Calculated properties

| crystal | space group | case | method | remark | result |
|---|---|---|---|---|---|
| Hf4SnC2Bi | P-6m2, hexagonal | point defect Ga_Sn, 1 out of 4 | r²SCAN | doubtful | ΔE_sub -0.07 eV |
| RbCrSnSe4 | Pm | - | HISS | - | calculated widest DOS gap near the Fermi level E_F 0.900 eV; calculated energy gap between occupied and unoccupied states 0.900 eV; largest local magnetic moment (spin contribution) 3.208 μB |
| YNi2Cu4 | I4/mmm | (101) surface, 7.6 Å film | HSE06 | - | calculated bandgap 0.00 eV |
| WIr2Ga | P4/mmm | - | HSE06 | - | calculated bandgap 0.00 eV |
| Ba3ScHf2O9 | P-3m1, trigonal | point defect Va_Ba× (site 1 of 2), 30-atom supercell | HSE06 | - | mean density of states in a window of roughly ±0.4 eV centred on E_F 0.570 states/eV per atom |
| stannite copper zinc germanium sulfide | - | vanadium-on-germanium substitution, 1 out of 4 | r2SCAN+rVV10 | doubtful: it includes the strain energy of another functional's geometry | ΔE_sub -1.39 eV |
| Ti2FeAl3 | P63/mmc, hexagonal | - | PBEsol | - | calculated bandgap 0.00 eV |
| Sb4Te2S | R-3m | - | r2SCANh | doubtful | calculated widest DOS gap near the Fermi level E_F 0.313 eV; calculated energy gap between occupied and unoccupied states 0.313 eV |
| Mo3Re2S10 | Cm, monoclinic | - | BEEF-vdW | - | mean density of states in a window of roughly ±0.4 eV centred on E_F 0.388 states/eV per atom |
| Cu2Pd5 | C2/m, monoclinic | - | EAM (force field) | - | atomic volume 14.0 Å³ per atom |
| Sr2Ca2Mg (1 1 0) surface | I4/mmm, tetragonal | film 5.9 angstroms in thickness | r2SCAN+SOC | - | mean density of states in a window of roughly ±0.2 eV centred on E_F 1.073 states/eV per atom |
| Rb2LiIrH6 | P-3m1, trigonal | - | HSE06 | - | calculated bandgap 4.70 eV |